DFT results

We ran SCAN on CrO (space group P42/mmc) (under biaxial strain of +0.8% in the (001) plane) and found that its reciprocal of the direction-averaged inverse hole effective mass is 1.365 m_0, its maximum site-projected spin moment is 3.361 μB, its E_strain is 0.612 meV/atom and its average in-plane stress (tensile positive) is 1.435 GPa.